hexagonal La2O3 in P-3m1, (0001) surface, 18.1 Å film; PBEsol; CBM depth below vacuum 1.61 eV; vs measured: La2O3 (P-3m1): electron affinity = 1.9 eV
NiFe (11-20) in P-6m2, slab thickness = 4.9 Å; r²SCAN+rVV10; magnetic moment 1.90 μ_B/atom
MgGdGa in P-62m, Si substitutional on Ga (SiGa) (next to 6 Gd and 3 Mg), doped with 16.7% silicon; PBEsol; unit cell dimension a 7.241 Å; unit-cell parameter c 4.387 Å; mean dopant–neighbour distance over the 9 closest atoms 2.977 Å; relative change in mean atomic volume -0.951 %
Si5GeP6, sheet; HSE06@PBE (remark: doubtful: the result may have an error that comes from the set-up or the analysis); VBM depth below vacuum 6.21 eV
Ga6AsP3Sb2 in P1; r²SCAN+D3(BJ) (remark: doubtful: it includes the strain energy of another functional's geometry); E_f -0.36 eV atom⁻¹
Ga2AlAs3 (010) in Imm2, slab thickness = 6.0 Å; HSE06@PBE; computed bandgap 0.82 eV
cadmium thioaluminate (CdAl2S4) in I41/amd, Bi substitutional on Cd (BiCd), 1 out of 4; AM05; computed maximum bandgap in the neighbourhood of the Fermi energy 1.064 eV; computed highest occupied to lowest unoccupied eigenvalue gap 0.000 eV; vs measured: undoped CdAl2S4 (tetragonal, I-4): band gap = 4.2 eV (approximate)
low cristobalite (silica), (001)-oriented surface, slab thickness = 5.3 Å; PBE; VBM depth below vacuum 7.58 eV; vs measured: SiO2 (amorphous): ionisation energy = 9.4 eV
CdZn2S2Se in I-4m2; PBEsol+D3(BJ) (remark: doubtful: it includes the strain energy of another functional's geometry); E_f -0.68 eV atom⁻¹
TaPbSe2 (11-20) in P-6m2, slab thickness = 3.5 Å; r2SCAN (remark: doubtful: it includes the strain energy of another functional's geometry); specific surface energy 0.77 J m⁻²
HfNiSi in F-43m, (110) surface, 10.1 Å film; RPBE; work function φ 3.87 eV
FeCoPtNi in Pmmm, Al substitutional on Co (AlCo), 1 out of 8; PBEsol; substitution energy E_sub -1.48 eV
AuAg3, thin (0001)-oriented layer, ~9 Å thick; PBE; work function φ 4.51 eV
Mg2SnSe3 in Immm, Bi substituting for Sn, 1 in 5; r2SCAN; relative change in mean atomic volume 0.601 %
Ti3Nb2N5 (001) in Immm, slab thickness = 22.8 Å; PBE; work function φ 3.43 eV
YSc2InN4 in C2/m; PBEsol; unit cell dimension a 10.85 Å; lattice parameter b 3.277 Å; unit-cell parameter c 5.621 Å; density 5.891 g/cm3; mean nearest-neighbour distance 2.272 Å; angle between the a and c axes of the conventional cell 99.49 °
ScGaN2 (10-10) in R-3m, slab thickness = 5.4 Å; PBE; VBM depth below vacuum 3.49 eV
copper(I) selenide (Cu2Se) in Cmcm, As substitutional on Se (AsSe), doped with 12.5% arsenic; r2SCAN; mean density of states in a window of roughly ±0.4 eV centred on EF 0.124 states/eV per atom
Cd5SSe2Te2 in R3m; PBE; lowest q = 0 optical phonon frequency ν_opt (minus sign if imaginary) 19.83 cm⁻¹
TiNbMo2 (010) in Imm2, slab thickness = 6.6 Å; WC; mean density of states in a window of roughly ±0.2 eV centred on EF 1.319 states/eV per atom
scheelite hafnium germanate; PBE (remark: doubtful: it includes the strain energy of another functional's geometry); E_f -2.57 eV atom⁻¹
TiTaW2 (010) in Cmm2, slab thickness = 6.9 Å; EAM (force field); specific surface energy 2.08 J m⁻²
tantalum dioxide (TaO2) in I41/amd, (110)-oriented surface, slab thickness = 7.1 Å; MACE-MPA-0 (machine-learned potential); specific surface energy 1.54 J m⁻²
Pb2MoWO8 in I-4; PBEsol; hole effective mass (harmonic mean over directions) 1.358 m_e; energy of mixing ΔE_mix (reference states: PbWO4 and PbMoO4, both in space group I41/a) 0.192 meV per atom
Nb4W2TaMo3 in Amm2; PET-OMat-S (machine-learned potential); aggregate shear-wave velocity VS 2.415 km/s; Debye temperature (elastic) 314.5 K
CuBi (11-20) in P63/mmc, slab thickness = 8.7 Å; PBEsol; mean density of states in a window of roughly ±0.2 eV centred on EF 0.349 states/eV per atom
CdHg4Se5 in I-4m2, (100) surface, 8.9 Å film; PBE; specific surface energy 0.14 J m⁻²
CdHg2Te3 (010) in Imm2, slab thickness = 6.9 Å; PBEsol; CBM depth below vacuum 4.10 eV
RbKNiF6 in F-43m; PBEsol; E_f -2.23 eV atom⁻¹
Rh3Si2 in P-3m1; PET-OMat-S (machine-learned potential); E_f -0.81 eV atom⁻¹
Ta4InTe4Se4 (001) in F-43m, slab thickness = 5.6 Å; PBE; mean density of states in a window of roughly ±0.2 eV centred on EF 0.682 states/eV per atom
YInAl2O6 in R3; MACE-MPA-0 (machine-learned potential); energy of mixing ΔE_mix (reference states: InAlO3 and YAlO3, both in space group R32) -1.142 meV per atom